Computed values

Q: What does r2SCAN+rVV10 give for a polar o-phase (Pca21) HfO2 (100) film with 6 layers of metal ions and vacuum on both sides (Ps ∥ c, clean 1×2 surface supercell, 2 Nd_Hf and 1 V_O per 51 Å² cell, placed in the central layers) (remark: not checked against measurements; the doped film is only metastable; includes a rearrangement of a face)?
A: The ΔE_sol for host + hexagonal Nd2O3 → Nd-doped host + monoclinic HfO2 is 0.900 eV per Nd and the absolute change in vacuum-level offset upon doping is 0.77 eV.

Q: What does DD-PBE0 on HSE06 geometries give for the aluminum-tin pair (Al_{Si}–Sn_{Si}) in alpha-quartz SiO2 (P3221, no. 154) (charge +1, spin 1, about C1 symmetry, nucleus: O with 1 Al at 1.81 Å and 1 Sn at 2.05 Å, with the most spin) (remark: HSE06, which gave the structure, may spread the hole too far)?
A: The isotropic hyperfine parameter a for ¹⁷O is -30.3 MHz, the electron–nuclear dipolar coupling constant T for ¹⁷O (A∥ = A_iso + 2T) is -68.5 MHz, the ¹⁷O C_Q is -15.2 MHz and the spin-up minus spin-down electron count in the atom's Voronoi cell is 0.950 electrons.

Task: estimate the HSE06-D3(BJ)//r2SCAN+rVV10 result for a neutral N atom on Si's site in H-covered Si(001)-2×1, strained by +3.0% in its plane (2.51 nm² cell) (remark: r2SCAN+rVV10 missed its lab check; includes a rearrangement of the surface).
Answer: E(layer 3, under a dimer row) − E(layer 9) -0.57 eV, segregation energy from layer 9 to layer 4 (between dimer rows), negative if favorable 0.27 eV and ΔE(9→4) under a dimer row, negative when favorable -0.32 eV

Q: What does LC-ωPBE-D3(BJ)/SMD//B3LYP-D4 give for the aqueous Si(GeH3)3-OH + H3PO4 reaction (Si–O cleavage, SiGe cluster model) (3 additional explicit water molecules, 1 M etchant, direct pathway without adduct formation) (remark: this method missed its lab check; the change with temperature is unreliable)?
A: The log10(k_Eyring/s⁻¹) per bond at 80 °C with 1 mol/L etchant is 1.7 and the log10(k_Eyring/s⁻¹) per bond at 160 °C with 1 mol/L etchant is 1.8.

Q: What does r2SCAN+rVV10 give for an O vacancy in the near-interface region of amorphous HfO2 on a single WSe2 layer (1.5 Å into the amorphous HfO2 from interface 2, total charge +1, reaction: H in the O vacancy → the vacancy + H on a nearby anion) (remark: one path at one site in one model; may include a change elsewhere in the stack; not checked against measurements)?
A: The energy barrier from the initial state to the transition state is 2.25 eV, the backward barrier is 0.49 eV and the E_FS − E_IS is 1.76 eV.

Q: What does r2SCAN+rVV10//rev-vdW-DF2 give for the reaction ScCp2Cl* → ScCpCl* + (Cp)* on Al/Sc-terminated Al3Sc(111) precovered with 10.3 H per nm² (periodic surface cell of 2.03 square nanometres) (remark: the same calculation in rev-vdW-DF2 missed its lab check on clean surfaces' barriers; DFT didn't follow the whole path)?
A: The reaction barrier measured from the adsorbed reactant is 1.14 eV.

Task: estimate the HISS result for Si on Hf's site near the interface of monoclinic HfO2(001) on amorphous SiO2 (5.8 Å into the monoclinic HfO2 from interface 1, at a site bonded to 7 O, Fermi level at the VBM of monoclinic HfO2, against Si and hcp Hf) (remark: one site in one model; includes a wider rearrangement of the stack; a hybrid's energy for a metal is a doubtful reference; not checked against measurements).
Answer: defect formation energy in charge state +2 1.61 eV

Task: estimate the r²SCAN result for a Ga atom (bonded to 4 O; 3.34 Å from the defect) at an O vacancy holding one H (charge +1; as H on metal; the missing O was bonded to 1 Ga and 3 Zn; nearest metals Zn at 1.8 Å, Zn at 1.9 Å, Zn at 2.8 Å, Ga at 3.0 Å and Zn at 3.2 Å) in amorphous Ga-Zn mixed oxide with a molar Ga-to-Zn ratio of 1:2 (remark: not checked against measurements; a learned potential made the glass; includes a lasting rearrangement of the glass; without the cell's charged background, about 0.2 eV higher per unit of positive charge; with the core hole its sign may differ).
Answer: initial-state contribution to the Ga 1s binding energy shift from the average over Ga atoms in the defect-free film -0.04 eV and initial-state gallium 1s core-electron binding energy minus that of the same atom without the defect -0.07 eV

Task: estimate the r2SCAN+rVV10 result for the reaction O-H* + SiH2I2 → O-SiH2I* + HI (first ligand exchange) on amorphous InGaZnO4 with a surface OH density of 6.9 nm⁻² (computational cell spanning 1.16 nm^2) (remark: one patch of a glass that a learned potential made).
Answer: μ_after − μ_before for the surface in this step (per cell, outward component, without any gaseous product) -0.18 e Å

Q: What does DD-PBE0 on HSE06 geometries give for the lithium-zinc pair (Li_{Ga}–Zn_{Ga}) in wurtzite GaN (charge -1, spin 1, about Cs symmetry, nucleus: Ga with 4 N at 1.90 to 1.95 Å, 1.95 Å from the atom with the most spin, mean of 2 alike)?
A: The ⁶⁹Ga quadrupole coupling constant is 17.6 MHz and the spin-up minus spin-down electron count in the atom's Voronoi cell is -0.005 electrons.

Q: What does GGA-PBEsol give for the band of the bend of OH bonded to two Hf (the 2nd highest in wavenumber of 3 such; one mode per cell) at the reacting site after the step O-H* + Si2Cl6 → O-Si(SiCl3)Cl2* + HCl (SiCl3 = trichlorosilyl) on HfO2(-111) (monoclinic, hydroxylated, terminal OH 2.3/nm², bridging OH 2.3/nm²) (slab model with a cell area of 1.3 nm²) (remark: such values missed their lab check in r2SCAN+rVV10; the product may have lower forms)?
A: The harm. freq. is 1008 1/cm.

Q: What does r2SCAN ΔSCF on r2SCAN+rVV10 geometries give for a surface Rh atom (bonded to 9 Rh, and to Mo of the adsorbate; 0.1 Å above the adsorbate-free surface's top heavy atom) beside reacted MoOCl4 (split into Cl2MoO (on Rh) and 2 × Cl (on Rh)) on clean Rh(111) (adsorption density 1.01 nm⁻²) (remark: its lab check passed, but had no case like this; other products may be lower)?
A: The Rh 3d5/2 binding energy (referenced to the Fermi level, calibrated to one measured line) is 307.38 eV, the Rh 3d5/2 core-level shift with respect to the substrate line is 0.16 eV, the initial-state term of ΔE_B(Rh 3d5/2) relative to the substrate line is -0.14 eV and the screening component of the substrate-referenced rhodium 3d5/2 binding-energy shift is 0.30 eV.

Q: What does rev-vdW-DF2 give for Ru(EtCp)2 adsorbed on Ru(10-15) precovered with 1.2 (EtCp) per nm² (periodic surface cell of 1.69 square nanometres) (remark: this method missed its lab check on clean surfaces; an adsorbate's ring lies on the surface, and has nearly left its metal; an adsorbed state may be short-lived)?
A: The E_ads (negative if bound) is -2.57 eV and the change in adsorption energy relative to the clean surface (positive = weaker binding) is 0.50 eV.

Q: What does r²SCAN give for a bismuth-for-nitrogen substitution in Ta4N5 (I4/m, no. 87) (lowest of the nonequivalent sites, elemental-reference or zero-vacancy-energy bounds for the rich limits, equilibrium with other compounds disregarded) (remark: not checked against measurements)?
A: The solution energy of Bi under Ta-rich conditions, relative to bulk Bi is 7.02 eV and the solution energy of Bi under N-rich conditions, relative to bulk Bi is 8.59 eV.

Q: What does ωB97M-V/SMD//B3LYP-D4 give for the second intermediate species in Si–N bond rupture via HF attack on Si(NH2)2(OH)-NHSiH3 (a molecular model of silicon nitride) in water (2 further explicit waters, etchant at 1 mol/L, associative path; at this point: adduct)?
A: The Wiberg bond order (WBO) of the silicon–nitrogen bond to the leaving group is 0.77, the net atomic charge of the silicon centre from intrinsic atomic orbitals is 1.79 e and the IAO charge on the leaving N is -1.18 e.

Task: estimate the r2SCAN on HSE06 geometries result for the aluminum-germanium pair (Al_{Si}–Ge_{Si}) in 4H-SiC (4H polytype, charge 0, spin 1/2, on the hexagonal site of Si and the hexagonal site of Si, about C1 symmetry, nucleus: Si with 4 C at 1.88 to 1.89 Å, 7.88 Å from the atom with the most spin) (remark: probably depends on the cell's size).
Answer: spin-up minus spin-down electron count in the atom's Voronoi cell 0.005 electrons